r2SCAN run on Nb10Ga6C in P-31m finished: rms displacement of Nb along c at 298 K = 0.066 Å, rms vibrational amplitude of niobium in a direction perpendicular to c at 298 K = 0.062 Å, rms displacement of Ga along c at 298 K = 0.083 Å, rms vibrational amplitude of gallium in a direction perpendicular to c at 298 K = 0.062 Å, rms displacement of C along c at 298 K = 0.072 Å, rms vibrational amplitude of carbon in a direction perpendicular to c at 298 K = 0.068 Å
r2SCAN run on Li5TaO5 in C2/c finished: u_rms(Li) along a at 298 K = 0.106 Å, RMS atomic displacement (Li, b axis, 298 K) = 0.118 Å, rms displacement of Li along c at 298 K = 0.106 Å, u_rms(Ta) along a at 298 K = 0.064 Å, RMS atomic displacement (Ta, b axis, 298 K) = 0.065 Å, rms displacement of Ta along c at 298 K = 0.064 Å
r2SCAN run on copper(II) phosphate in P-1 finished: u_rms(Cu) along a at 298 K = 0.094 Å, RMS atomic displacement (Cu, b axis, 298 K) = 0.110 Å, rms displacement of Cu along c at 298 K = 0.078 Å, u_rms(P) along a at 298 K = 0.067 Å, RMS atomic displacement (P, b axis, 298 K) = 0.079 Å, rms displacement of P along c at 298 K = 0.065 Å
r2SCAN run on potassium lutetium sulfide in R-3m finished: rms displacement of K along c at 298 K = 0.109 Å, rms vibrational amplitude of potassium in a direction perpendicular to c at 298 K = 0.123 Å, rms displacement of Lu along c at 298 K = 0.091 Å, rms vibrational amplitude of lutetium in a direction perpendicular to c at 298 K = 0.080 Å, rms displacement of S along c at 298 K = 0.090 Å, rms vibrational amplitude of sulfur in a direction perpendicular to c at 298 K = 0.087 Å
r2SCAN run on SrZr4(PO4)6 in R-3 finished: rms displacement of Sr along c at 298 K = 0.071 Å, rms vibrational amplitude of strontium in a direction perpendicular to c at 298 K = 0.214 Å, rms displacement of Zr along c at 298 K = 0.065 Å, rms vibrational amplitude of zirconium in a direction perpendicular to c at 298 K = 0.073 Å, rms displacement of P along c at 298 K = 0.079 Å, rms vibrational amplitude of phosphorus in a direction perpendicular to c at 298 K = 0.074 Å
r2SCAN run on HfZrGe2O8 in I-4m2 finished: rms displacement of O along c at 298 K = 0.067 Å, rms vibrational amplitude of oxygen in a direction perpendicular to c at 298 K = 0.085 Å
r2SCAN run on Li3Ga(BO3)2 in P-1 finished: u_rms(Li) along a at 298 K = 0.102 Å, RMS atomic displacement (Li, b axis, 298 K) = 0.124 Å, rms displacement of Li along c at 298 K = 0.116 Å, u_rms(Ga) along a at 298 K = 0.069 Å, RMS atomic displacement (Ga, b axis, 298 K) = 0.086 Å, rms displacement of Ga along c at 298 K = 0.087 Å
r2SCAN run on α-GaO(OH) in Pnma finished: u_rms(Ga) along a at 298 K = 0.063 Å, RMS atomic displacement (Ga, b axis, 298 K) = 0.057 Å, rms displacement of Ga along c at 298 K = 0.067 Å, u_rms(O) along a at 298 K = 0.071 Å, RMS atomic displacement (O, b axis, 298 K) = 0.070 Å, rms displacement of O along c at 298 K = 0.069 Å
r2SCAN+rVV10 run on Rb6AlSb3 in P21/m finished: u_rms(Sb) along a at 298 K = 0.148 Å, RMS atomic displacement (Sb, b axis, 298 K) = 0.166 Å, rms displacement of Sb along c at 298 K = 0.140 Å
r2SCAN+rVV10 run on (NH4)2S2O8 in P2_1/c finished: u_rms(N) along a at 298 K = 0.151 Å, RMS atomic displacement (N, b axis, 298 K) = 0.146 Å, rms displacement of N along c at 298 K = 0.150 Å, u_rms(H) along a at 298 K = 0.240 Å, RMS atomic displacement (H, b axis, 298 K) = 0.239 Å, rms displacement of H along c at 298 K = 0.256 Å
r2SCAN+rVV10 run on BaAsSe3 in P2_1/c finished: u_rms(Se) along a at 298 K = 0.142 Å, RMS atomic displacement (Se, b axis, 298 K) = 0.146 Å, rms displacement of Se along c at 298 K = 0.130 Å
r2SCAN+rVV10 run on CrTeSe4 in C2/m finished: u_rms(Cr) along a at 298 K = 0.108 Å, RMS atomic displacement (Cr, b axis, 298 K) = 0.080 Å, rms displacement of Cr along c at 298 K = 0.080 Å, u_rms(Te) along a at 298 K = 0.117 Å, RMS atomic displacement (Te, b axis, 298 K) = 0.083 Å, rms displacement of Te along c at 298 K = 0.087 Å
r2SCAN run on Eu7Cl2F12 in P-6 finished: rms displacement of Eu along c at 298 K = 0.091 Å, rms vibrational amplitude of europium in a direction perpendicular to c at 298 K = 0.088 Å, rms displacement of Cl along c at 298 K = 0.102 Å, rms vibrational amplitude of chlorine in a direction perpendicular to c at 298 K = 0.107 Å, rms displacement of F along c at 298 K = 0.110 Å, rms vibrational amplitude of fluorine in a direction perpendicular to c at 298 K = 0.109 Å
r2SCAN run on Pd3Tl2S2 in R-3m finished: rms displacement of Pd along c at 298 K = 0.117 Å, rms vibrational amplitude of palladium in a direction perpendicular to c at 298 K = 0.109 Å, rms displacement of Tl along c at 298 K = 0.125 Å, rms vibrational amplitude of thallium in a direction perpendicular to c at 298 K = 0.124 Å, rms displacement of S along c at 298 K = 0.093 Å, rms vibrational amplitude of sulfur in a direction perpendicular to c at 298 K = 0.117 Å
r2SCAN+rVV10 run on Ba2Zn2As3 in C2/m finished: u_rms(Ba) along a at 298 K = 0.099 Å, RMS atomic displacement (Ba, b axis, 298 K) = 0.095 Å, rms displacement of Ba along c at 298 K = 0.094 Å, u_rms(Zn) along a at 298 K = 0.110 Å, RMS atomic displacement (Zn, b axis, 298 K) = 0.107 Å, rms displacement of Zn along c at 298 K = 0.113 Å
r2SCAN+U run on FeGaIrO6 in P-31c finished: rms displacement of O along c at 298 K = 0.075 Å, rms vibrational amplitude of oxygen in a direction perpendicular to c at 298 K = 0.068 Å
r2SCAN+rVV10 run on RbNdS2 in R-3m finished: rms displacement of Rb along c at 298 K = 0.111 Å, rms vibrational amplitude of rubidium in a direction perpendicular to c at 298 K = 0.131 Å, rms displacement of Nd along c at 298 K = 0.099 Å, rms vibrational amplitude of neodymium in a direction perpendicular to c at 298 K = 0.083 Å, rms displacement of S along c at 298 K = 0.098 Å, rms vibrational amplitude of sulfur in a direction perpendicular to c at 298 K = 0.095 Å
r2SCAN+U run on La2FeAlO6 in R-3 finished: rms displacement of O along c at 298 K = 0.093 Å, rms vibrational amplitude of oxygen in a direction perpendicular to c at 298 K = 0.084 Å
r2SCAN+U run on manganese orthotellurate in R-3 finished: rms displacement of Mn along c at 298 K = 0.082 Å, rms vibrational amplitude of manganese in a direction perpendicular to c at 298 K = 0.079 Å, rms displacement of Te along c at 298 K = 0.061 Å, rms vibrational amplitude of tellurium in a direction perpendicular to c at 298 K = 0.060 Å, rms displacement of O along c at 298 K = 0.086 Å, rms vibrational amplitude of oxygen in a direction perpendicular to c at 298 K = 0.086 Å
r2SCAN run on K2BeO2 in P21/c finished: u_rms(K) along a at 298 K = 0.141 Å, RMS atomic displacement (K, b axis, 298 K) = 0.142 Å, rms displacement of K along c at 298 K = 0.138 Å, u_rms(Be) along a at 298 K = 0.120 Å, RMS atomic displacement (Be, b axis, 298 K) = 0.119 Å, rms displacement of Be along c at 298 K = 0.112 Å
r2SCAN run on Ni3PdSi4 in P21/m finished: u_rms(Ni) along a at 298 K = 0.066 Å, RMS atomic displacement (Ni, b axis, 298 K) = 0.079 Å, rms displacement of Ni along c at 298 K = 0.067 Å, u_rms(Pd) along a at 298 K = 0.061 Å, RMS atomic displacement (Pd, b axis, 298 K) = 0.077 Å, rms displacement of Pd along c at 298 K = 0.064 Å
r2SCAN+U run on lithium nickel fluorosulfate in P-1 finished: u_rms(F) along a at 298 K = 0.103 Å, RMS atomic displacement (F, b axis, 298 K) = 0.100 Å, rms displacement of F along c at 298 K = 0.088 Å
r2SCAN run on Gd2GeO5 in Pnma finished: u_rms(O) along a at 298 K = 0.081 Å, RMS atomic displacement (O, b axis, 298 K) = 0.073 Å, rms displacement of O along c at 298 K = 0.084 Å
r2SCAN+rVV10 run on YBi2Cu2O4Se2 in I4/mmm finished: rms displacement of O along c at 298 K = 0.094 Å, rms vibrational amplitude of oxygen in a direction perpendicular to c at 298 K = 0.077 Å, rms displacement of Se along c at 298 K = 0.096 Å, rms vibrational amplitude of selenium in a direction perpendicular to c at 298 K = 0.102 Å
r2SCAN run on Mg6CdZnO8 in P4/mmm finished: rms displacement of Mg along c at 298 K = 0.069 Å, rms vibrational amplitude of magnesium in a direction perpendicular to c at 298 K = 0.071 Å, rms displacement of Cd along c at 298 K = 0.066 Å, rms vibrational amplitude of cadmium in a direction perpendicular to c at 298 K = 0.056 Å, rms displacement of Zn along c at 298 K = 0.058 Å, rms vibrational amplitude of zinc in a direction perpendicular to c at 298 K = 0.074 Å
r2SCAN run on SnW2O8 in P2/c finished: u_rms(O) along a at 298 K = 0.084 Å, RMS atomic displacement (O, b axis, 298 K) = 0.082 Å, rms displacement of O along c at 298 K = 0.085 Å
r2SCAN+U run on TaVO4 in P2/c finished: u_rms(Ta) along a at 298 K = 0.058 Å, RMS atomic displacement (Ta, b axis, 298 K) = 0.055 Å, rms displacement of Ta along c at 298 K = 0.054 Å, u_rms(V) along a at 298 K = 0.059 Å, RMS atomic displacement (V, b axis, 298 K) = 0.061 Å, rms displacement of V along c at 298 K = 0.057 Å
r2SCAN+rVV10 run on beta-technetium trichloride finished: u_rms(Tc) along a at 298 K = 0.088 Å, RMS atomic displacement (Tc, b axis, 298 K) = 0.070 Å, rms displacement of Tc along c at 298 K = 0.119 Å, u_rms(Cl) along a at 298 K = 0.113 Å, RMS atomic displacement (Cl, b axis, 298 K) = 0.096 Å, rms displacement of Cl along c at 298 K = 0.135 Å
r2SCAN+U run on InMoO4 in C2/c finished: u_rms(O) along a at 298 K = 0.085 Å, RMS atomic displacement (O, b axis, 298 K) = 0.083 Å, rms displacement of O along c at 298 K = 0.082 Å
r2SCAN run on ZnGaAlSe4 in I-4 finished: rms displacement of Zn along c at 298 K = 0.107 Å, rms vibrational amplitude of zinc in a direction perpendicular to c at 298 K = 0.115 Å, rms displacement of Ga along c at 298 K = 0.102 Å, rms vibrational amplitude of gallium in a direction perpendicular to c at 298 K = 0.097 Å, rms displacement of Al along c at 298 K = 0.102 Å, rms vibrational amplitude of aluminum in a direction perpendicular to c at 298 K = 0.095 Å
r2SCAN+rVV10 run on KSn2Cl5 in I4/mcm finished: rms displacement of K along c at 298 K = 0.169 Å, rms vibrational amplitude of potassium in a direction perpendicular to c at 298 K = 0.181 Å, rms displacement of Sn along c at 298 K = 0.164 Å, rms vibrational amplitude of tin in a direction perpendicular to c at 298 K = 0.176 Å, rms displacement of Cl along c at 298 K = 0.160 Å, rms vibrational amplitude of chlorine in a direction perpendicular to c at 298 K = 0.161 Å
r2SCAN+rVV10 run on orthorhombic copper germanate in Pmma finished: u_rms(O) along a at 298 K = 0.123 Å, RMS atomic displacement (O, b axis, 298 K) = 0.073 Å, rms displacement of O along c at 298 K = 0.102 Å